DFT results

According to HSE06, CePtSi (space group I41md) has a N(E) within ~0.2 eV of EF of 0.818 states/eV per atom.

According to HISS, Zr6GeSb2 (space group P31m) has a N(E) within ~0.4 eV of EF of 0.357 states/eV per atom.